Calculated properties

TiAu2 (P6/mmm) / SCAN+rVV10 / formation energy -0.51 eV atom⁻¹